{"formula": "gas-phase protolysis Ti(N(CH3)2)4 + HCl → Ti(N(CH3)2)3Cl + HN(CH3)2", "xc": "ωB97M-V//ωB97X-D3(BJ)", "remark": "this method missed its lab check on transition metals' reaction enthalpies", "reaction enthalpy ΔH_r (298 K) [kJ/mol]": -107.1, "Δ_rG(100 °C, 1 bar) [kJ/mol]": -115.4, "Δ_rG(200 °C, 1 bar) [kJ/mol]": -118.1, "Δ_rG(300 °C, 1 bar) [kJ/mol]": -120.8, "Δ_rG(400 °C, 1 bar) [kJ/mol]": -123.5}
{"formula": "reaction ScBr₃(g) + Si₂H₆(g) → Sc(SiH₃)Br₂(g) + SiH₃Br(g)", "xc": "CCSD(T)//ωB97X-D3(BJ)", "remark": "not checked against measurements", "reaction enthalpy ΔH_r (298 K) [kJ/mol]": 140.4}
{"formula": "the gas-phase reaction NbCl5 → NbCl4 + Cl", "xc": "PBE0-D3(BJ)", "remark": "not checked against measurements", "heat of reaction, ΔH, at 298 K [kJ/mol]": 281.9, "entropy of reaction at 298 K and 1 bar [J/(mol K)]": 150}
{"formula": "gas-phase oxidative addition Ir(EtCp) + CH4 → IrH(EtCp)(CH3)", "xc": "CCSD(T)//ωB97X-D3(BJ)", "remark": "the same calculation in ωB97M-V missed its lab check on transition metals' reaction enthalpies; strong spin-orbit coupling is left out", "reaction enthalpy ΔH_r (298 K) [kJ/mol]": -233.7}
{"formula": "gas-phase reaction WO2Br → WOBr + O", "xc": "ωB97M(2)//PBE0-D3(BJ)", "remark": "not checked against measurements", "heat of reaction, ΔH, at 298 K [kJ/mol]": 693.7}
{"formula": "the gas-phase ligand exchange ZrCl4 + SiH2I2 → ZrCl3I + SiH2ClI", "xc": "PBE0-D3(BJ)//ωB97X-D3(BJ)", "remark": "not checked against measurements", "reaction enthalpy ΔH_r (298 K) [kJ/mol]": 1.5}
{"formula": "gas-phase reaction H2O + cyclo[NHSiH2NHSiH2] → NH2SiH2NHSiH2OH", "case": "second reactant: a molecular model of a silazane ring of two Si; surface modeled: silicon nitride", "xc": "PW6B95-D3(BJ)//ωB97X-D3(BJ)", "remark": "not checked against measurements; a structure keeps a stray imaginary mode", "reaction enthalpy ΔH_r (298 K) [kJ/mol]": -125.3}
{"formula": "the gas-phase abstraction GeCl2 + CH3 → GeCl + CH3Cl", "xc": "PW6B95-D3(BJ)//ωB97X-D3(BJ)", "reaction enthalpy ΔH_r (298 K) [kJ/mol]": 55.2}
{"formula": "gas-phase oxidative addition CoCp(CO) + SiH2Cl2 → Co(SiH2Cl)CpCl(CO)", "xc": "PBE0-D3(BJ)//ωB97X-D3(BJ)", "remark": "the same calculation in ωB97M-V missed its lab check on transition metals' reaction enthalpies", "reaction enthalpy ΔH_r (298 K) [kJ/mol]": -34.6}
{"formula": "the gas-phase ligand exchange MoF6 + SiH2I2 → MoF5I + SiH2FI", "xc": "CCSD(T)//ωB97X-D3(BJ)", "remark": "not checked against measurements", "reaction enthalpy ΔH_r (298 K) [kJ/mol]": -27.0}
{"formula": "gas-phase protolysis Cu(dmap)2 + HCl → Cu(dmap)Cl + Hdmap", "case": "Hdmap: 1-dimethylamino-2-propanol, dmap: 1-dimethylamino-2-propoxide", "xc": "r2SCAN-D4//ωB97X-D3(BJ)", "remark": "the same calculation in ωB97M-V missed its lab check on transition metals' reaction enthalpies", "reaction enthalpy ΔH_r (298 K) [kJ/mol]": -6.8}
{"formula": "gas-phase reaction MoOF4 + C6H5OH → Mo(OC6H5)(OH)F4", "case": "second reactant: a molecular model of a phenolic hydroxyl; surface modeled: an oxidised carbon mask, or a resist", "xc": "PBE0-D3(BJ)//ωB97X-D3(BJ)", "remark": "not checked against measurements", "reaction enthalpy ΔH_r (298 K) [kJ/mol]": 7.5}
{"formula": "the gas-phase ligand exchange MoOF4 + Si2H6 → MoH(O)F3 + SiH3SiH2F", "xc": "PW6B95-D3(BJ)//ωB97X-D3(BJ)", "remark": "not checked against measurements", "reaction enthalpy ΔH_r (298 K) [kJ/mol]": -5.1}
{"formula": "gas-phase reaction Ir(Me-amd)(C2H4)2 + H2 → IrH(C2H4)2 + HMe-amd", "case": "Me-amd: N,N'-dimethylacetamidinato", "xc": "ωB97M(2)//PBE0-D3(BJ)", "remark": "not checked against measurements", "ΔrH(298 K) [kJ/mol]": 130.0}
{"formula": "gas-phase reaction HfCl3(OiPr) → HfCl3(OH) + propene", "xc": "r2SCAN-D4//PBE0-D3(BJ)", "remark": "not checked against measurements", "ΔrH(298 K) [kJ/mol]": 82.0}
{"formula": "gas-phase reaction Ir(iPr-amd)(C2H4)2 + NH3 → Ir(NH2)(C2H4)2 + HiPr-amd", "case": "iPr-amd: N,N'-diisopropylacetamidinato", "xc": "PBE0-D3(BJ)", "remark": "not checked against measurements", "ΔrH(298 K) [kJ/mol]": 132.6, "entropy of reaction at 298 K and 1 bar [J/(mol K)]": 68}
{"formula": "gas-phase reaction SnH3(NHtBu) → SnH2 + tBuNH2", "xc": "ωB97M(2)//PBE0-D3(BJ)", "remark": "not checked against measurements", "ΔrH(298 K) [kJ/mol]": 72.4}
{"formula": "the gas-phase reaction SiEt4 + HF → SiEt3F + C2H6", "xc": "PBE0-D3(BJ)", "ΔrH(298 K) [kJ/mol]": -143.1, "entropy of reaction at 298 K and 1 bar [J/(mol K)]": 23}
{"formula": "gas-phase reaction TeH(NEtMe) → TeH(NHMe) + C2H4", "xc": "ωB97M-V//PBE0-D3(BJ)", "remark": "not checked against measurements", "ΔrH(298 K) [kJ/mol]": 80.8, "ΔG (298 K, 1 bar) [kJ/mol]": 32, "ΔG (500 K, 1 bar) [kJ/mol]": -1, "ΔG (700 K, 1 bar) [kJ/mol]": -34}
{"formula": "gas-phase reaction Ir(acac)3 + HF → IrF(acac)2 + Hacac", "case": "acac: acetylacetonato", "xc": "ωB97M-V//PBE0-D3(BJ)", "remark": "not checked against measurements", "ΔrH(298 K) [kJ/mol]": 176.6, "ΔG (298 K, 1 bar) [kJ/mol]": 149, "ΔG (500 K, 1 bar) [kJ/mol]": 129, "ΔG (700 K, 1 bar) [kJ/mol]": 110}
{"formula": "homogeneous gas reaction MoO₂Cl₂ + CH₄ → Mo(CH₃O)(OH)Cl₂ (addition route)", "xc": "r2SCAN-D4//ωB97X-D3(BJ)", "remark": "not checked against measurements", "reaction enthalpy ΔH_r (298 K) [kJ/mol]": 151.4}
{"formula": "gas-phase reaction TiCp(NMe2)3 + NH3 → TiCp(NH2)(NMe2)2 + HNMe2", "xc": "r2SCAN-D4//PBE0-D3(BJ)", "remark": "not checked against measurements", "ΔrH(298 K) [kJ/mol]": 2.8}
{"formula": "the gas-phase reaction TiCp2Me2 + NH3 → TiCp2Me(NH2) + CH4", "xc": "CCSD(T)//PBE0-D3(BJ)", "remark": "not checked against measurements", "ΔrH(298 K) [kJ/mol]": -102.5}
{"formula": "gas-phase reaction Sb(NiPr2)3 → Sb(NHiPr)(NiPr2)2 + propene", "xc": "r2SCAN-D4//PBE0-D3(BJ)", "remark": "not checked against measurements", "ΔrH(298 K) [kJ/mol]": 42.7}
{"formula": "gas-phase reaction SiH3(OSiMe3) → SiH2 + SiMe3(OH)", "xc": "ωB97M-V//PBE0-D3(BJ)", "remark": "not checked against measurements", "ΔrH(298 K) [kJ/mol]": 326.2, "ΔG (298 K, 1 bar) [kJ/mol]": 281, "ΔG (500 K, 1 bar) [kJ/mol]": 247, "ΔG (700 K, 1 bar) [kJ/mol]": 213}
{"formula": "the gas-phase reaction WBr6 + SiH4 → WHBr5 + SiH3Br", "xc": "ωB97M(2)//PBE0-D3(BJ)", "remark": "not checked against measurements", "ΔrH(298 K) [kJ/mol]": -18.2}
{"formula": "gas-phase reaction Zn(C2H5)Br → ZnBr + C2H5", "xc": "r2SCAN-D4//PBE0-D3(BJ)", "remark": "not checked against measurements", "heat of reaction, ΔH, at 298 K [kJ/mol]": 261.4}
{"formula": "gas-phase reaction BCl2(NEtMe) → BHCl2 + MeN=CHMe", "xc": "ωB97M(2)//PBE0-D3(BJ)", "remark": "not checked against measurements", "ΔrH(298 K) [kJ/mol]": 212.9}
{"formula": "gas-phase abstraction pathway from ZnCl₂ + CH₃ to ZnCl + CH₃Cl", "xc": "CCSD(T)//ωB97X-D3(BJ)", "reaction enthalpy ΔH_r (298 K) [kJ/mol]": 93.0}
{"formula": "gas-phase reaction PtI2 → PtI + I", "xc": "r2SCAN+rVV10//PBE0-D3(BJ)", "remark": "not checked against measurements; spin-orbit coupling is treated only roughly", "heat of reaction, ΔH, at 298 K [kJ/mol]": 272.9}
{"formula": "the gas-phase ligand exchange Ir(CH2CHCH2)(CO)3 + SiH2Cl2 → IrCl(CO)3 + SiH2ClCH2CHCH2", "xc": "PBE0-D3(BJ)//ωB97X-D3(BJ)", "remark": "not checked against measurements", "reaction enthalpy ΔH_r (298 K) [kJ/mol]": 32.3}
{"formula": "gas-phase reaction MoO2Br2 + Si(OH)(NH2)3 → MoO2(OSi(NH2)3)Br + HBr", "case": "second reactant: a molecular model of a silanol on nitride; surface modeled: silicon nitride", "xc": "ωB97M-V//ωB97X-D3(BJ)", "remark": "not checked against measurements; the new group bends back onto the metal, which a surface may not allow", "reaction enthalpy ΔH_r (298 K) [kJ/mol]": -12.7, "Δ_rG(100 °C, 1 bar) [kJ/mol]": 3.3, "Δ_rG(200 °C, 1 bar) [kJ/mol]": 8.1, "Δ_rG(300 °C, 1 bar) [kJ/mol]": 13.0, "Δ_rG(400 °C, 1 bar) [kJ/mol]": 18.0}